According to DFT (r2SCAN), tantalum [Im-3m] ([110] tensile deformation with full transverse and shear relaxation) (remark: past the first instability in r2SCAN) has a smallest tantalum–tantalum separation at maximum stress between atoms that were neighbours at zero strain of 2.7 angstrom and a largest separation of initially neighboring tantalum atoms at the highest stress reached of 3.87 angstrom.